DFT results

formula; symmetry; case; functional; remark; result
Hf6CN3; Pm; +1.5% biaxial strain in the (100) plane; r²SCAN; doubtful; E(ε) − E(0) 9.356 meV atom⁻¹
tetracalcium trialuminate; I-43m, cubic; -2% biaxial strain parallel to (001); PBE; -; "E(ε) − E(0) 5.044 meV atom⁻¹; ⟨σ∥⟩ (tension positive) -2.549 GPa"
Sn3Ge4Se4Te3; R3m, rhombohedral; +0.8% biaxial strain parallel to (0001); SevenNet-0 (machine-learned potential); -; "E(ε) − E(0) 0.747 meV atom⁻¹; ⟨σ∥⟩ (tension positive) 0.527 GPa"
Ti2HfBa3O9; Amm2, orthorhombic; ε = +2.4% along [001], all other strain components zero; PBEsol; -; "E(ε) − E(0) 4.729 meV atom⁻¹; σ (uniaxial, tension positive) 4.948 GPa"